Computed values

ordered LiAl0.5Ga0.5Se2 (P-42m) by HSE12 (remark: doubtful: it includes the strain energy of another functional's geometry) → mixing enthalpy with respect to P-4m2 LiGaSe2 and P-4m2 LiAlSe2 0.169 meV atom⁻¹